phonons alone in PBEsol, with the spins held in order, at 300 K gives Fe2Sc in Fd-3m an electron mean free path due to electron-phonon scattering at 300 K of 7.2 nm and a resistivity due to electron-phonon scattering at 300 K of 20.83 micro-ohm cm. phonons alone in PBEsol, with the spins held in order, at 300 K gives hexagonal SnFe3 an electron mean free path due to electron-phonon scattering at 300 K of 7.6 nm and a resistivity due to electron-phonon scattering at 300 K of 21.10 micro-ohm cm.